Ta impurity in a Σ5(001) twist boundary of FCC Rh, sitting substitutionally on Rh positions, solute excess counted as 1.38 solute atoms per nm² by PBEsol + Landauer transport (remark: the same calculation in r2SCAN missed its lab check on pure metals' clean boundaries; may not be converged) -> specific resistance added to the clean boundary's 0.046 fΩ m², specific resistance 0.467 fΩ m², mean electron reflection probability 52.5 %, Landauer conductance per area 1.124 ×10¹⁵ S/m²
asymmetric high-angle Σ27 GB in fcc Cu (35.4°) with (1 4̄ 1) and (1̄1 4̄ 5) terminating planes and interstitial O, ML-potential energy ranking 1 of 91 (1 = lowest energy), solute loading 1.23 atoms per nm² by PBEsol + Landauer transport (remark: the same calculation in r2SCAN missed its lab check on pure metals' clean boundaries) -> specific resistance added to the clean boundary's 0.143 fΩ m², specific resistance 0.311 fΩ m², mean electron reflection probability 26.1 %, Landauer conductance per area 0.8382 ×10¹⁵ S/m²
Σ5 (310)[001] symmetric tilt GB in CsCl-type RuAl with Ni on Ru sites, solute coverage 1.18 atoms/nm² by r2SCAN + Landauer transport (remark: this method missed its lab check on pure metals' clean boundaries; the solute hardly binds there; the solute's site lies off the boundary plane; may not be converged) -> specific resistance added to the clean boundary's 0.19 fΩ m², specific resistance 2.58 fΩ m², mean electron reflection probability 77.1 %, Landauer conductance per area 0.2989 ×10¹⁵ S/m²
Mo-decorated (112̄4)[11̄00] symmetric tilt grain boundary in hcp Ru, sitting substitutionally on Ru positions, solute excess counted as 3.1 solute atoms per nm² by r2SCAN + Landauer transport (remark: this method missed its lab check on pure metals' clean boundaries; may not be converged) -> specific resistance added to the clean boundary's 0.004 fΩ m², specific resistance 0.746 fΩ m², mean electron reflection probability 56.8 %, Landauer conductance per area 0.7610 ×10¹⁵ S/m²
Σ5 (210)[001] symmetric tilt GB in CsCl-type NiAl with Al on Ni sites, solute coverage 1.36 atoms/nm² by r2SCAN + Landauer transport (remark: this method missed its lab check on pure metals' clean boundaries; may not be converged) -> specific resistance added to the clean boundary's 0.072 fΩ m², specific resistance 0.889 fΩ m², mean electron reflection probability 47.5 %, Landauer conductance per area 0.5341 ×10¹⁵ S/m²
Cl at the Σ3 (111)[11̄0] symmetric tilt grain boundary in bcc Mo, sitting substitutionally on Mo positions, solute excess counted as 1.45 solute atoms per nm² by LAK + Landauer transport (remark: the same calculation in r2SCAN missed its lab check on pure metals' clean boundaries; may not be converged) -> specific resistance added to the clean boundary's 0.108 fΩ m², specific resistance 0.915 fΩ m², mean electron reflection probability 51.5 %, Landauer conductance per area 0.5629 ×10¹⁵ S/m²
interstitial B at the (131) twin boundary in C54 TiSi2, 2.74 solute atoms per nm², with a the shortest axis and c the longest by r2SCAN + Landauer transport (remark: this method missed its lab check on pure metals' clean boundaries; may not be converged) -> specific resistance added to the clean boundary's -0.17 fΩ m², specific resistance 1.77 fΩ m², mean electron reflection probability 52.5 %, Landauer conductance per area 0.2961 ×10¹⁵ S/m²
Cu on the Sc site at the Σ5 (310)[001] symmetric tilt grain boundary of L1_2 Al₃Sc, solute coverage 1.89 atoms/nm² by LAK + Landauer transport (remark: the same calculation in r2SCAN missed its lab check on pure metals' clean boundaries; may not be converged) -> specific resistance added to the clean boundary's 0.7 fΩ m², specific resistance 2.51 fΩ m², mean electron reflection probability 59.1 %, Landauer conductance per area 0.2357 ×10¹⁵ S/m²
Ti at the Σ5 (210)[001] symmetric tilt grain boundary of Ir (fcc), sitting substitutionally on Ir positions, solute excess counted as 1.21 solute atoms per nm² by PBEsol + Landauer transport (remark: the same calculation in r2SCAN missed its lab check on pure metals' clean boundaries; may not be converged) -> specific resistance added to the clean boundary's 0.082 fΩ m², specific resistance 0.530 fΩ m², mean electron reflection probability 52.3 %, Landauer conductance per area 0.9864 ×10¹⁵ S/m²
Cu substituting for Co at the Σ11 (113)[1-10] symmetric tilt grain boundary in fluorite CoSi2, 1.07 solute atoms per nm² by PBEsol + Landauer transport (remark: the same calculation in r2SCAN missed its lab check on pure metals' clean boundaries; the solute hardly binds there; the solute's site lies off the boundary plane; may not be converged) -> specific resistance added to the clean boundary's -0.13 fΩ m², specific resistance 1.75 fΩ m², mean electron reflection probability 58.6 %, Landauer conductance per area 0.3357 ×10¹⁵ S/m²
Mn_Mo at the (112)[11̄0] STGB in C11b MoSi₂, solute coverage 4.89 atoms/nm² by PBEsol + Landauer transport (remark: the same calculation in r2SCAN missed its lab check on pure metals' clean boundaries; the functionals differ widely on the added resistance; what a magnetic solute adds depends strongly on the functional; the functionals differ on the solute's moment; may not be converged; sensitive to the cell, as the crystal has few channels; its magnetic state is unsure) -> specific resistance added to the clean boundary's 13.2 fΩ m², specific resistance 26.9 fΩ m², mean electron reflection probability 79.6 %, Landauer conductance per area 0.02953 ×10¹⁵ S/m²